AlN in P63mc, wurtzite structure, under a constant hydrostatic pressure of 4 GPa, in tension along [0001], other stresses relaxed, stress and strain counted from the hydrostatic state by RPBE => σ_true (tension, ε = 1%) 3.20 GPa, σ_true (tension, ε = 2.5%) 8.20 GPa, σ_true (tension, ε = 5%) 16.6 GPa, σ_true (tension, ε = 7.5%) 24.6 GPa, σ_true (tension, ε = 10%) 31.7 GPa, σ_true (tension, ε = 12.5%) 37.1 GPa
InP (indium phosphide) in #216, in uniaxial strain normal to (111), lateral lattice held by r2SCAN => σ_true (tension, ε = 18%) 11.7 GPa
GaAs (gallium arsenide) in #216, in uniaxial strain normal to (100), lateral lattice held by RPBE => σ_true (tension, ε = 36%) 15.2 GPa, σ_true (tension, ε = 39%) 15.0 GPa, σ_true (tension, ε = 42%) 14.7 GPa
SrTiO3 (strontium titanate) in #221, cubic perovskite structure, in tension along [100], other stresses relaxed by RPBE (remark: in r2SCAN the structure is unstable, or nearly so, even before it's strained) => σ_true (tension, ε = 15%) 17.2 GPa, σ_true (tension, ε = 17.5%) 17.9 GPa, σ_true (tension, ε = 20%) 18.3 GPa, σ_true (tension, ε = 22.5%) 18.5 GPa, σ_true (tension, ε = 25%) 18.4 GPa, σ_true (tension, ε = 27.5%) 18.1 GPa
Ru (ruthenium) in #194, in tension along [10-11], other stresses relaxed by r2SCAN => σ_true (tension, ε = 1%) 4.91 GPa, σ_true (tension, ε = 2.5%) 11.7 GPa, σ_true (tension, ε = 5%) 21.1 GPa, σ_true (tension, ε = 7.5%) 27.3 GPa, σ_true (tension, ε = 8.8%) 28.9 GPa, σ_true (tension, ε = 10%) 29.4 GPa
SiO2 in P3121, α-quartz structure, in uniaxial strain normal to (11-20), lateral lattice held by r2SCAN => σ_true (tension, ε = 30%) 43.5 GPa, σ_true (tension, ε = 30.8%) 43.5 GPa, σ_true (tension, ε = 31.5%) 41.2 GPa, σ_true (tension, ε = 32.2%) 37.2 GPa, σ_true (tension, ε = 33%) 33.0 GPa, σ_true (tension, ε = 33.8%) 28.9 GPa
Ge in Fd-3m, under a constant hydrostatic pressure of 8 GPa, in tension along [111], other stresses relaxed, stress and strain counted from the hydrostatic state by r2SCAN => σ_true (tension, ε = 1%) 1.83 GPa, σ_true (tension, ε = 2.5%) 4.54 GPa, σ_true (tension, ε = 5%) 8.84 GPa, σ_true (tension, ε = 7.5%) 12.7 GPa, σ_true (tension, ε = 10%) 16.0 GPa, σ_true (tension, ε = 12.5%) 18.5 GPa
CoSi2 (cobalt disilicide) in #225, fluorite-type structure, in uniaxial strain normal to (111), lateral lattice held by r2SCAN => σ_true (tension, ε = 12%) 20.9 GPa, σ_true (tension, ε = 15%) 24.9 GPa, σ_true (tension, ε = 18%) 29.0 GPa, σ_true (tension, ε = 21%) 32.4 GPa, σ_true (tension, ε = 24%) 35.1 GPa
InSb (indium antimonide) in #216, in tension along [100], other stresses relaxed by PBEsol => σ_true (tension, ε = 15%) 6.32 GPa, σ_true (tension, ε = 17.5%) 7.22 GPa, σ_true (tension, ε = 20%) 7.90 GPa, σ_true (tension, ε = 22.5%) 8.45 GPa, σ_true (tension, ε = 25%) 8.87 GPa, σ_true (tension, ε = 27.5%) 9.01 GPa
CdTe (cadmium telluride) in #216, in tension along [100], other stresses relaxed by RPBE (remark: past the first instability in r2SCAN) => σ_true (tension, ε = 47.5%) 9.81 GPa
GaN (gallium nitride) in #186, wurtzite structure, under a constant hydrostatic pressure of 4 GPa, in tension along [2-1-10], other stresses relaxed, stress and strain counted from the hydrostatic state by PBEsol => σ_true (tension, ε = 1%) 2.86 GPa, σ_true (tension, ε = 2.5%) 6.95 GPa, σ_true (tension, ε = 5%) 13.3 GPa, σ_true (tension, ε = 7.5%) 18.9 GPa, σ_true (tension, ε = 10%) 23.8 GPa, σ_true (tension, ε = 12.5%) 28.0 GPa
Si (silicon) in #227, ordered alloy with Ge substituting for 1 of 2 Si atoms, neutral SiGe cell of symmetry F-43m, in tension along [111], other stresses relaxed by PBEsol => σ_true (tension, ε = 15%) 16.4 GPa, σ_true (tension, ε = 17.5%) 16.9 GPa, σ_true (tension, ε = 20%) 16.9 GPa, σ_true (tension, ε = 22.5%) 16.3 GPa
NiAl in Pm-3m, under a constant hydrostatic tension of 2 GPa, in tension along [111], other stresses relaxed, stress and strain counted from the hydrostatic state by RPBE (remark: past the first instability in r2SCAN) => σ_true (tension, ε = 12.5%) 17.1 GPa, σ_true (tension, ε = 15%) 17.9 GPa, σ_true (tension, ε = 17.5%) 18.3 GPa, σ_true (tension, ε = 20%) 18.6 GPa, σ_true (tension, ε = 22.5%) 18.7 GPa, σ_true (tension, ε = 25%) 18.7 GPa
MoSi2 (molybdenum disilicide) in #139, C11b structure, under a constant hydrostatic pressure of 8 GPa, in tension along [001], other stresses relaxed, stress and strain counted from the hydrostatic state by PBEsol => σ_true (tension, ε = 1%) 5.23 GPa, σ_true (tension, ε = 2.5%) 12.3 GPa, σ_true (tension, ε = 5%) 22.0 GPa, σ_true (tension, ε = 7.5%) 29.2 GPa, σ_true (tension, ε = 10%) 34.6 GPa
NiSi (nickel monosilicide) in #62, MnP-type structure, axes b < a < c, in uniaxial strain normal to (100), lateral lattice held by PBEsol (remark: not well converged with the k-mesh, so an early peak may not be real) => σ_true (tension, ε = 18%) 28.6 GPa, σ_true (tension, ε = 21%) 30.1 GPa, σ_true (tension, ε = 24%) 30.2 GPa, σ_true (tension, ε = 27%) 29.5 GPa
CaF2 in Fm-3m, fluorite-type structure, in tension along [100], other stresses relaxed by RPBE (remark: past the first instability in r2SCAN) => σ_true (tension, ε = 12.5%) 14.2 GPa, σ_true (tension, ε = 15%) 16.6 GPa, σ_true (tension, ε = 17.5%) 18.9 GPa, σ_true (tension, ε = 20%) 21.0 GPa, σ_true (tension, ε = 22.5%) 23.0 GPa, σ_true (tension, ε = 25%) 24.7 GPa
TiSi2 in Fddd, C54 structure, axes b < a < c, in tension along [001], other stresses relaxed by RPBE => σ_true (tension, ε = 1%) 3.61 GPa, σ_true (tension, ε = 2.5%) 8.38 GPa, σ_true (tension, ε = 5%) 14.6 GPa, σ_true (tension, ε = 7.5%) 19.4 GPa
C (carbon) in #227, in uniaxial strain normal to (111), lateral lattice held by r2SCAN => σ_true (tension, ε = 13.5%) 85.8 GPa, σ_true (tension, ε = 14.2%) 84.7 GPa, σ_true (tension, ε = 15%) 78.4 GPa
Ru2Al3 in I4/mmm, Os2Al3-type structure, in tension along [100], other stresses relaxed by RPBE => σ_true (tension, ε = 11.9%) 18.9 GPa, σ_true (tension, ε = 12.5%) 18.8 GPa, σ_true (tension, ε = 13.1%) 18.3 GPa, σ_true (tension, ε = 13.8%) 17.9 GPa, σ_true (tension, ε = 15%) 16.7 GPa
Al (aluminum) in #225, under a constant hydrostatic tension of 2 GPa, in tension along [100], other stresses relaxed, stress and strain counted from the hydrostatic state by PBEsol => σ_true (tension, ε = 15%) 7.75 GPa, σ_true (tension, ε = 17.5%) 8.56 GPa
Au (gold) in #225, in tension along [111], other stresses relaxed by r2SCAN (remark: past the first instability in r2SCAN) => σ_true (tension, ε = 7.5%) 5.09 GPa, σ_true (tension, ε = 10%) 6.23 GPa, σ_true (tension, ε = 12.5%) 6.99 GPa, σ_true (tension, ε = 15%) 7.46 GPa, σ_true (tension, ε = 16.7%) 7.60 GPa, σ_true (tension, ε = 17.5%) 7.58 GPa
SiC (silicon carbide) in #186, 4H polytype, in tension along [2-1-10], other stresses relaxed by r2SCAN => σ_true (tension, ε = 30%) 60.0 GPa, σ_true (tension, ε = 32.5%) 59.7 GPa, σ_true (tension, ε = 35%) 58.9 GPa, σ_true (tension, ε = 37.5%) 57.8 GPa
Al2O3 (alumina) in #167, corundum-type structure, in tension along [10-1-1], other stresses relaxed by PBEsol => σ_true (tension, ε = 1%) 3.43 GPa, σ_true (tension, ε = 2.5%) 8.08 GPa, σ_true (tension, ε = 5%) 14.3 GPa, σ_true (tension, ε = 7.5%) 18.4 GPa, σ_true (tension, ε = 8.8%) 19.5 GPa, σ_true (tension, ε = 10%) 20.0 GPa
TaN (tantalum nitride) in #187, WC-type structure, in tension along [10-11], other stresses relaxed by RPBE => σ_true (tension, ε = 1%) 5.09 GPa, σ_true (tension, ε = 2.5%) 12.2 GPa, σ_true (tension, ε = 5%) 22.2 GPa, σ_true (tension, ε = 7.5%) 29.2 GPa, σ_true (tension, ε = 10%) 32.8 GPa, σ_true (tension, ε = 11.3%) 33.2 GPa
WSi2 (tungsten disilicide) in #139, C11b structure, in tension along [100], other stresses relaxed by RPBE => σ_true (tension, ε = 1%) 3.66 GPa, σ_true (tension, ε = 2.5%) 8.75 GPa, σ_true (tension, ε = 5%) 16.3 GPa, σ_true (tension, ε = 7.5%) 22.7 GPa, σ_true (tension, ε = 10%) 28.2 GPa, σ_true (tension, ε = 12.5%) 32.5 GPa
Ir (iridium) in #225, under a constant hydrostatic pressure of 4 GPa, in tension along [100], other stresses relaxed, stress and strain counted from the hydrostatic state by r2SCAN (remark: past the first instability in r2SCAN) => σ_true (tension, ε = 27.5%) 54.1 GPa, σ_true (tension, ε = 30%) 53.3 GPa, σ_true (tension, ε = 32.5%) 51.9 GPa
BN (boron nitride) in #194, layered hexagonal structure, in tension along [0001], other stresses relaxed by rev-vdW-DF2 => σ_true (tension, ε = 15%) 2.06 GPa, σ_true (tension, ε = 17.5%) 2.07 GPa, σ_true (tension, ε = 20%) 2.04 GPa, σ_true (tension, ε = 22.5%) 1.98 GPa
Cu (copper) in #225, in uniaxial strain normal to (100), lateral lattice held by RPBE (remark: past the first instability in r2SCAN) => σ_true (tension, ε = 18%) 17.5 GPa, σ_true (tension, ε = 21%) 18.8 GPa, σ_true (tension, ε = 24%) 19.7 GPa, σ_true (tension, ε = 27%) 20.3 GPa, σ_true (tension, ε = 30%) 20.6 GPa, σ_true (tension, ε = 33%) 20.7 GPa
GaP (gallium phosphide) in #216, in tension along [111], other stresses relaxed by RPBE => σ_true (tension, ε = 1%) 1.42 GPa, σ_true (tension, ε = 2.5%) 3.47 GPa, σ_true (tension, ε = 5%) 6.58 GPa, σ_true (tension, ε = 7.5%) 9.18 GPa, σ_true (tension, ε = 10%) 11.1 GPa, σ_true (tension, ε = 12.5%) 12.3 GPa
Nb in Im-3m, in tension along [100], other stresses relaxed by r2SCAN (remark: past the first instability in r2SCAN) => σ_true (tension, ε = 7.5%) 10.7 GPa, σ_true (tension, ε = 10%) 13.6 GPa, σ_true (tension, ε = 12.5%) 15.6 GPa, σ_true (tension, ε = 15%) 17.0 GPa, σ_true (tension, ε = 17.5%) 17.8 GPa, σ_true (tension, ε = 18.8%) 17.4 GPa
TiN (titanium nitride) in #225, in tension along [100], other stresses relaxed by PBEsol => σ_true (tension, ε = 1%) 5.83 GPa, σ_true (tension, ε = 2.5%) 13.2 GPa, σ_true (tension, ε = 5%) 22.7 GPa, σ_true (tension, ε = 7.5%) 29.6 GPa
Ga2O3 (gallium oxide) in #12, β-gallia-type structure, axes b < c < a, β = 104°, in tension along [10-1], other stresses relaxed by r2SCAN (remark: past the first instability in r2SCAN) => σ_true (tension, ε = 10%) 15.5 GPa, σ_true (tension, ε = 10.6%) 15.1 GPa, σ_true (tension, ε = 11.2%) 13.8 GPa, σ_true (tension, ε = 12.5%) 10.4 GPa